HSE06 ΔSCF on r²SCAN+rVV10 geometries run on Si3N4(0001) (β phase, NH2: 6.0 nm⁻², NH: 6.0 nm⁻²), surface N atom (bonded to H and Si, and to Si of the adsorbate; donating an H bond to N; level with the adsorbate-free surface's top heavy atom) beside the adsorbed product of the step N-H* + SiH3(NSi2H6) → N-SiH2(NSi2H6)* + H2, coverage 0.67 × 10¹⁴ cm⁻² (remark: its lab check passed, but had no case like this; the product may have lower forms) finished: N 1s core ionization energy (relative to the vacuum level of the surface with no adsorbate, calibrated using one experimental peak) = 401.45 eV, nitrogen 1s core-electron binding energy shift (ΔCEBE) from the same level in the substrate = 1.01 eV